Cu2FeGeS4 in I-42m, at 600 K by DFT-r2SCAN → phonon frequency below which 50% of the heat is carried for a grain size of 100 nm 52 cm⁻¹, phonon frequency below which 90% of the heat is carried for a grain size of 100 nm 112 cm⁻¹
zircon-type thorium germanate, 300 K by DFT-r2SCAN → phonon frequency below which 50% of the heat is carried for a grain size of 100 nm 75 cm⁻¹, phonon frequency below which 90% of the heat is carried for a grain size of 100 nm 252 cm⁻¹
potassium europium double molybdate in No. 2, 300 K by DFT-r2SCAN → phonon frequency below which 50% of the heat is carried for a grain size of 100 nm 56 cm⁻¹, phonon frequency below which 90% of the heat is carried for a grain size of 100 nm 296 cm⁻¹
BaSnP2Se8 in P-3, at 300 K by r2SCAN+rVV10 → phonon frequency below which 50% of the heat is carried for a grain size of 100 nm 38 cm⁻¹, phonon frequency below which 90% of the heat is carried for a grain size of 100 nm 169 cm⁻¹